Simulation summary

According to RPBE, diffusion of the interstitial H along the Σ7 (21-30) twin boundary in WC-type TaN (remark: not checked against measurements) has a defect segregation energy, E_seg, from the TaN bulk to the boundary (negative for attraction) of -1.29 eV.